Simulation summary

silicon (Si) (Fd$\bar{3}$m), Te dopant on the Si lattice site at the positive (interstitial) Frank partial, Burgers vector 1/3⟨111⟩, line along ⟨110⟩, fault plane (111), core structure: 5/7 ring, with every atom fourfold, one defect per 15.4 Å of line; r²SCAN (remark: this method missed its lab check); binding energy to the dislocation (positive if they attract, Fermi level 0.16 eV above the valence band): 0.85 eV; binding energy to the dislocation (positive if they attract, Fermi level 0.42 eV above the valence band): 1.17 eV